hexagonal niobium gallium carbide (Nb₆GaC₄) [P6₃/mmc, No. 194] by DFT (r2SCAN) => net magnetization 0.00 Bohr magnetons per atom
tetragonal calcium scandium tin oxide (Ca₂Sc₂Sn₂O) [I4/mmm, No. 139] by r²SCAN+rVV10 => net magnetization 0.00 Bohr magnetons per atom
Sc3RhSi3 [Pnma] by DFT (PBEsol) => shear modulus of elasticity 80 GPa, E-modulus 199 GPa
rhombohedral Hf₆ON [R-3, No. 148] by r²SCAN, with independent particles => optical constant k of the film at 248 nm 1.73, film RI at 248 nm 1.84
monoclinic ordered In₀.₇₅Ga₀.₂₅N [Cm, No. 8] by DFT (r2SCAN) => shear modulus of elasticity 65 GPa, E-modulus 171 GPa
SrPd [Cmcm] by DFT (r2SCAN) => atomic volume 27.1 Å^3/atom
PbZrO4 [P2/c] by r²SCAN+rVV10 with the gap of HSE06, with independent particles => optical constant k of the film at 365 nm 0.00, film RI at 365 nm 2.53
TcSi [P213] by isotropic Eliashberg theory in PBEsol => superconducting transition temperature from isotropic Eliashberg theory 1.4 K
orthorhombic magnesium cobalt boride (Mg₂Co₅B₄) [Fmmm, No. 69] by PBEsol, Reuss's bound at 300 K => PBEsol Reuss bulk modulus KR at room temperature 173.2 GPa
monoclinic sodium hydrosulfide (NaSH) [P2₁/m, No. 11] by G₀W₀@r²SCAN => minimum vertical band gap from one-shot GW with spin-orbit coupling 5.81 eV, calculated difference between the direct and fundamental band gaps (G0W0+SOC) 0.00 eV
NiTi2O5 [C2/c] by r²SCAN+U => formation energy per atom -2.77 eV atom⁻¹
cubic ordered Mg₀.₂₅Zn₀.₇₅Te [P-43m, No. 215] by DD-r²SCANH with spin-orbit coupling => excess of the smallest direct bandgap over the fundamental bandgap at the DD-r2SCANH level 0.00 eV